DFT results

Within HSE06 on r2SCAN geometries, an O atom (bonded to 2 In and 1 Zn; 2.72 Å from the defect) at interstitial H (charge +1; as a hydroxyl; nearest metals In at 2.6 Å, In at 2.6 Å, In at 2.7 Å, Ga at 2.8 Å and Ga at 2.8 Å) in underdense amorphous InGaZnO4 of density 5.53 g/cm³ (remark: such values missed their lab check; a learned potential made the glass; includes a lasting rearrangement of the glass) is found to have a ¹⁷O C_Q of 5.40 MHz.